At the transition-state theory with Eckart tunneling on ωB97M-V//ωB97X-D3(BJ) level, the gas-phase abstraction ScBr3 + CH3 → ScBr2 + CH3Br (remark: not checked against measurements; in ωB97M-V at 300 °C it's limited by the products' separation, so only an upper bound) shows a log10 per-collision reaction probability (HPL, 100 °C) of -16.1, a log10 per-collision reaction probability (HPL, 200 °C) of -12.8, a log10 per-collision reaction probability (HPL, 300 °C) of -10.8 and a log10 per-collision reaction probability (HPL, 400 °C) of -9.5.